## RaTaSe3 in P63/mmc
r2SCAN+rVV10 results
rigidity modulus: 20 GPa
elastic modulus: 53 GPa

## Ge₂O₇Sr₂Zn (221) surface in P4̄2₁m, #113
r²SCAN results
E_surf: 1.05 J/m²

## Co₈Pr₃Sb₈Sc (001) surface in P4/mmm, #123
r²SCAN results
H adsorption energy (r2SCAN): 0.14 eV
S adsorption energy (r2SCAN): -1.44 eV
E_ads(H) − E_ads(S) (r2SCAN): 1.57 eV

## Si₃Ti₂ in Fmmm, #69
GGA-PBEsol results
magnetic moment: 0.00 Bohr magnetons per atom